Simulation summary

Task: estimate the r2SCAN+rVV10 result for the band of the C-C stretch of CH bonded to two C (mixed with the bend of CH bonded to two C; the highest in wavenumber of 3 such; one mode per cell) at the reacting site after the step Si-H* + CoCp2 → Si-C5H5* + CoH(C5H5) on H-terminated Si(100)-(2×1) (one H per dimer atom) (cell area 1.2 nm²) (remark: the product may have lower forms).
Answer: d_avg of the bonds involved in the stretching mode 1.362 Å, Cartesian spring constant between the bonded atoms along the internuclear axis 40.1 eV/Å² and weight of the assigned motion in the band 75 %

Q: What does r2SCAN+rVV10 give for the band of the antisymmetric Hf-N stretch of N bonded to two C and Hf (mixed with the rock of CH3 bonded to N; symmetric N-C stretch of CH3 bonded to N; 2 modes per cell) at the reacting site after the step Ge-H* + Hf(NMe2)4 → Ge-Hf(NMe2)3* + HNMe2 on Ge(111), with one H on each top Ge atom (1.2 nm² cell) (remark: the product may have lower forms)?
A: The d_avg of the bonds involved in the stretching mode is 2.008 Å, the Cartesian spring constant between the bonded atoms along the internuclear axis is 20.0 eV/Å² and the weight of the assigned motion in the band is 48 %.

Task: estimate the r2SCAN+rVV10 result for the band of the Hf-O stretch of OH bonded to Hf (mixed with the bend of OH bonded to Hf; the 2nd highest in wavenumber of 3 such; one mode per cell) at the reacting site before the step Hf-O-H* + TiCl4 → Hf-O-TiCl3* + HCl (earlier: HfCl4 binds at O-H and loses Cl as HCl, then H2O replaces the grafted group's Cl with OH, releasing HCl (three times)) on α-cristobalite SiO2(101) with 4.9 single silanols per nm² (1.6 nm² cell).
Answer: d_avg of the bonds involved in the stretching mode 1.987 Å and Cartesian spring constant between the bonded atoms along the internuclear axis 17.2 eV/Å²

Q: What does r2SCAN+rVV10 give for the band of the Ga-N stretch of N bonded to three Ga and Hf (one mode per cell) at the reacting site after the step Hf(NMe2)4 → Hf(NMe2)3* + NMe2* on adsorbate-free GaN(10-10) (cell area 1.0 nm²) (remark: the product may have lower forms)?
A: The d_avg of the bonds involved in the stretching mode is 1.988 Å, the Cartesian spring constant between the bonded atoms along the internuclear axis is 6.4 eV/Å² and the weight of the assigned motion in the band is 65 %.

Q: What does r2SCAN+rVV10 give for the band of the antisymmetric Hf-O stretch of O bonded to three Hf and Mo (one mode per cell) at the reacting site after the step O-MoO2Cl* + H2O → O-MoO2(OH)* + HCl (earlier: MoO2Cl2 binds at O-H and loses Cl as HCl) on hydroxylated monoclinic HfO2(-111), with 2.3 terminal OH and 2.3 bridging OH per nm² (1.3 nm² cell) (remark: the product may have lower forms)?
A: The d_avg of the bonds involved in the stretching mode is 2.219 Å and the Cartesian spring constant between the bonded atoms along the internuclear axis is 1.4 eV/Å².

Task: estimate the r2SCAN+rVV10 result for the band of the Al-O stretch of O bonded to Al and Mo (mixed with the antisymmetric Al-O stretch of O bonded to three Al; one mode per cell) at the reacting site after the step MoO2Cl2 → MoOCl2* + O* on Al(111) (clean) (cell area 1.1 nm²) (remark: the product may have lower forms).
Answer: d_avg of the bonds involved in the stretching mode 1.786 Å, Cartesian spring constant between the bonded atoms along the internuclear axis 12.8 eV/Å² and weight of the assigned motion in the band 52 %

Q: What does rev-vdW-DF2 give for the band of the antisymmetric N-H stretch of NH2 bonded to Si (the higher in wavenumber of 2 such; one mode per cell) at the reacting site before the step N-H* + Hf(NMe2)4 → N-Hf(NMe2)3* + HNMe2 on a-Si₃N₄ with 4.3 NH₂ sites/nm² and 4.3 NH sites/nm² (cell area 1.2 nm²) (remark: one small patch, and a learned potential made the glass)?
A: The d_avg of the bonds involved in the stretching mode is 1.020 Å.

Task: estimate the PBEsol result for the band of the Mo-F stretch of F bonded to Mo (mixed with the Al-O stretch of OH bonded to two Al; one mode per cell) at the reacting site before the step O-H* + (O)2MoF4* → (O)3MoF3* + HF (earlier: MoF6 binds at O-H and loses F as HF, then the grafted group loses F as HF to another O-H) on α-Al₂O₃(0001) (hydroxylated, bridging OH: 15.3 nm⁻²) (cell area 1.4 nm²).
Answer: d_avg of the bonds involved in the stretching mode 1.910 Å

Q: What does rev-vdW-DF2 give for the band of the antisymmetric Si-H stretch of SiH2 bonded to two O (one mode per cell) at the reacting site after the step O-SiH3* + H2O → O-SiH2(OH)* + H2 (earlier: SiH3(NiPr2) binds at O-H and loses NiPr2 as HNiPr2) on amorphous InGaZnO₄ with 6.9 OH/nm² (cell area 1.2 nm²) (remark: one small patch, and a learned potential made the glass; the product may have lower forms)?
A: The d_avg of the bonds involved in the stretching mode is 1.507 Å.

Task: estimate the PBEsol result for the band of the Al-O stretch of OH bonded to Al (mixed with the motion of the slab's own bonds; one mode per cell) at the reacting site after the step O-H* + Hf(NMe2)4 → O-Hf(NMe2)3* + HNMe2 on AlN(10-10), with one OH on each top Al and one H on each top N (0.9 nm² cell) (remark: the product may have lower forms).
Answer: d_avg of the bonds involved in the stretching mode 1.751 Å

Task: estimate the PBEsol result for the band of the symmetric Ru-C stretch of CH3 bonded to three Ru (one mode per cell) at the reacting site after the step SiMe3* → SiMe2* + Me* (earlier: SiMe3(NMe2) dissociates at its bond to NMe2) on Ru(0001) (clean) (cell area 1.0 nm²) (remark: the product may have lower forms).
Answer: d_avg of the bonds involved in the stretching mode 2.233 Å

Task: estimate the PBEsol result for the band of the C-C stretch of CH bonded to two C, Mo and Pt (mixed with the bend of CH bonded to two C and three Mo; the higher in wavenumber of 2 such; one mode per cell) at the reacting site after the step Pt(MeCp)Me3 → Pt(MeCp)Me2* + Me* on Mo(110) (clean) (cell area 1.1 nm²) (remark: other bonds also changed, which the equation doesn't show; the product may have lower forms).
Answer: d_avg of the bonds involved in the stretching mode 1.540 Å